When a Zn atom (bonded to 4 O; 3.99 Å from the defect) at an O vacancy holding one H (charge +1; as H on metal; the missing O was bonded to 3 In and 1 Zn; nearest metals Zn at 2.1 Å, In at 2.1 Å, In at 2.6 Å, In at 2.8 Å and Ga at 3.0 Å) in amorphous InGaZnO4 is calculated with DFT (r2SCAN) (remark: such values missed their lab check; a learned potential made the glass; the structure isn't a minimum in HSE06; the sign means little, as η is near 1), the zinc-67 quadrupolar coupling C_Q is -25.6 MHz and the EFG asymmetry parameter η is 0.99.